Simulation summary

When MgCd3Zn2Te3Se3 (Cm) is calculated with HSE06 hybrid DFT, the average distance between Se and its 4 nearest neighbours is 2.610 Å and the average distance between Te and its 4 nearest neighbours is 2.757 Å.
When MnAgIn2Se3S (Cm) is calculated with DFT (PBEsol), the average distance between Se and its 4 nearest neighbours is 2.604 Å and the average distance between S and its 4 nearest neighbours is 2.486 Å.
We ran r2SCAN meta-GGA on KNi2TeSe (Cmcm) and found that its average distance between Se and its 4 nearest neighbours is 2.361 Å.
We ran HSE06 hybrid DFT on ordered AgInSe1.25S0.75 (P1) and found that its average distance between Se and its 4 nearest neighbours is 2.640 Å.
When Hg3Zn3SeS3Te2 (Cm) is calculated with HSE06 hybrid DFT, the average distance between Se and its 4 nearest neighbours is 2.625 Å and the average distance between S and its 4 nearest neighbours is 2.512 Å.
When ordered BaCu2Te1.25Se0.75 (Pm) is calculated with DFT (PBEsol) (remark: doubtful), the average distance between Se and its 4 nearest neighbours is 2.502 Å.
We ran HSE06 hybrid DFT on ordered Mg0.25Cd0.75Te0.5Se0.5 (Cmm2) and found that its average distance between Se and its 4 nearest neighbours is 2.669 Å.
We ran r2SCAN meta-GGA on Sc5GeSe2S3 (C2/m) and found that its average distance between Se and its 4 nearest neighbours is 2.699 Å and its average distance between S and its 4 nearest neighbours is 2.642 Å.
We ran r2SCAN meta-GGA on V3SeS3 (Cm) and found that its average distance between Se and its 4 nearest neighbours is 2.578 Å and its average distance between S and its 4 nearest neighbours is 2.422 Å.
We ran HSE06 hybrid DFT on ordered Sc2Te1.75Se1.25 (P1) and found that its average distance between Se and its 4 nearest neighbours is 2.742 Å.
When Sn2BiSbSeS4 (Cm) is calculated with r2SCAN meta-GGA, the average distance between Se and its 4 nearest neighbours is 2.919 Å and the average distance between S and its 4 nearest neighbours is 2.824 Å.
When Cd2Hg8Se3S5Te2 (C2) is calculated with r2SCAN meta-GGA, the average distance between Se and its 4 nearest neighbours is 2.664 Å and the average distance between S and its 4 nearest neighbours is 2.589 Å.
We ran r2SCAN meta-GGA on ordered CdSe0.75Te0.25 (Cm) and found that its average distance between Se and its 4 nearest neighbours is 2.676 Å.
When Cd8Se3STe4 (Pm) is calculated with DFT (PBEsol), the average distance between Se and its 4 nearest neighbours is 2.672 Å and the average distance between S and its 4 nearest neighbours is 2.588 Å.
We ran r2SCAN meta-GGA on Cu2ZnIn2Se4S (Cm) and found that its average distance between Se and its 4 nearest neighbours is 2.508 Å and its average distance between S and its 4 nearest neighbours is 2.397 Å.
When ordered HgSe0.75S0.25 (Cm) is calculated with DFT (PBEsol), the average distance between Se and its 4 nearest neighbours is 2.650 Å and the average distance between S and its 4 nearest neighbours is 2.567 Å.
We ran r2SCAN meta-GGA on Hg3TeSe2 (Pm) and found that its average distance between Se and its 4 nearest neighbours is 2.702 Å and its average distance between Te and its 4 nearest neighbours is 2.817 Å.
We ran HSE06 hybrid DFT on ordered AgGaSe1.75S0.25 (P1) and found that its average distance between Se and its 4 nearest neighbours is 2.546 Å.
We ran HSE06 hybrid DFT on ordered Y2Se0.5S1.5Te (C2) and found that its average distance between Se and its 4 nearest neighbours is 2.819 Å and its average distance between S and its 4 nearest neighbours is 2.733 Å.
When Cd8O2Se5S (P1) is calculated with HSE06 hybrid DFT, the average distance between Se and its 4 nearest neighbours is 2.661 Å.
When Mg2HgZnSe2S2 (C2) is calculated with DFT (PBEsol), the average distance between Se and its 4 nearest neighbours is 2.554 Å and the average distance between S and its 4 nearest neighbours is 2.447 Å.
We ran r2SCAN meta-GGA on Hg6Te5Se (Pm) and found that its average distance between Se and its 4 nearest neighbours is 2.729 Å and its average distance between Te and its 4 nearest neighbours is 2.842 Å.
We ran r2SCAN meta-GGA on ordered Cu2HgSnSe0.5S0.5Te3 (Cm) and found that its average distance between Se and its 4 nearest neighbours is 2.547 Å and its average distance between S and its 4 nearest neighbours is 2.442 Å.
We ran r2SCAN meta-GGA on Cu2CdGeSe3S (Cm) and found that its average distance between Se and its 4 nearest neighbours is 2.476 Å and its average distance between S and its 4 nearest neighbours is 2.347 Å.
When ordered Cu2ZnSnSe1.5S0.5Te2 (Cm) is calculated with r2SCAN meta-GGA, the average distance between Se and its 4 nearest neighbours is 2.504 Å and the average distance between S and its 4 nearest neighbours is 2.379 Å.
When Au2HgSiSSe3 (Cm) is calculated with DFT (PBEsol), the average distance between Se and its 4 nearest neighbours is 2.610 Å.
We ran DFT (PBEsol) on ordered CuTe0.25Se0.25S0.5 (P1) and found that its average distance between Se and its 4 nearest neighbours is 2.383 Å.
When Ag2ZnAsSe3S (P1) is calculated with r2SCAN meta-GGA, the average distance between Se and its 4 nearest neighbours is 2.562 Å.
When MgZn5STe4Se (Pm) is calculated with HSE06 hybrid DFT, the average distance between Se and its 4 nearest neighbours is 2.517 Å and the average distance between Te and its 4 nearest neighbours is 2.662 Å.
When V3Se3S (Cm) is calculated with r2SCAN meta-GGA, the average distance between Se and its 4 nearest neighbours is 2.598 Å and the average distance between S and its 4 nearest neighbours is 2.419 Å.
We ran HSE06 hybrid DFT on ordered Cd0.25Zn0.75Se0.125S0.625Te0.25 (Cm) and found that its average distance between Se and its 4 nearest neighbours is 2.522 Å and its average distance between S and its 4 nearest neighbours is 2.439 Å.
We ran r2SCAN meta-GGA on ordered AgInTe0.25Se1.75 (P1) and found that its average distance between Se and its 4 nearest neighbours is 2.653 Å.